Calculated properties

We ran r2SCAN meta-GGA on the (110) face of orthorhombic CoGa2Al (Cmcm, orthorhombic) (Al-terminated, with Co beneath) and found that its moment within spheres of topmost atoms (Co) is 0.40 μB.
When GaSnON (Pca21) is calculated with r²SCAN+rVV10, the energy above hull is 76 meV/atom, the cohesive energy is 4.55 eV/atom, the density is 5.81 g/cm³ and the formation energy with spin-orbit coupling is -1.008 eV/atom.
When As on Ge's site in K2Ge(IO3)6 (R-3) is calculated with r²SCAN with HSE06 band edges, the emission width at 300 K (hole capture at charge -1) is 0.67 eV.
When a vacancy on the O sublattice in cubic Bi4Ge3O12 (I-43d, cubic) (in the growth limit that most favours this defect) is calculated with r²SCAN with HSE06 band edges (remark: further charges may be stable), the formation energy with Fermi level at valence band top (charge +2) is -2.75 eV, the formation energy with Fermi level at valence band top (charge +1) is -0.47 eV and the formation energy with Fermi level at valence band top (charge 0) is 1.11 eV.